Simulation summary

CsRbF₂ (No. 123) / PBE / formation energy -2.63 eV per atom
GeSnO₄ (No. 65) / B3LYP / calculated smallest direct gap 3.073 eV
VNbO₄ (No. 109) / PET-OMat-S (machine-learned potential) / bulk modulus 194 GPa
Cd4S2SeTe (Pm) / PBE+D3(BJ) (remark: doubtful: the gap is so narrow that the bands may be inverted) / hole mass (harmonic mean over directions) 0.173 m_e
Cu4TiS4 (I-42m) / PBEsol / volume 16.8 Å³ per atom
B2 MgAg / PW91 / resistivity times mean free path, ρλ (mean over directions) 9.264 10⁻¹⁶ Ω m² / Poisson's ratio (Hill average) 0.300 / longitudinal speed of sound in a polycrystal 4.251 km/s / transverse speed of sound in a polycrystal 2.270 km/s / elastic Debye temperature 286.2 K
BaCoInF₇ (No. 15) / r2SCAN / largest spin moment on one atom 2.750 μB
HgZnPI (No. 25), +2% (001) biaxial strain, out-of-plane dimension fixed / mBJ / calculated smallest direct gap 2.011 eV
TaB₂ (No. 191), same cell size and shape as VB₂ / MS2 / density of states within about 0.2 eV of the Fermi level 0.242 states/eV per atom / mean Fermi velocity 10.83 10⁵ m/s
InScAl₂N₄ (No. 111) / PW91 / volume 12.8 Å³ per atom
KAgIn₂Se₄ (No. 82) / PBE / volume 32.0 Å³ per atom
cubic SrHfO₃ (No. 221) / optB86b-vdW / volume 13.9 Å³ per atom
BaVS₃ (No. 194), same cell size and shape as BaZrS₃ / r2SCAN / density of states within about 0.2 eV of the Fermi level 0.411 states/eV per atom / spin polarisation near the Fermi level 93.60 % / largest spin moment on one atom 1.218 μB
AlTaO4 (P1) / SevenNet-l3i5 (machine-learned potential) / energy relative to the Cmc21 order -122.7 meV/atom
MgZnSe2 (P4/mmm), +2.25% shear strain between [110] and [001] / LDA (remark: doubtful) / density of states within about 0.2 eV of the Fermi level 0.163 states/eV per atom
Ta7WCN5 (Amm2) / LDA / calculated band gap 0.00 eV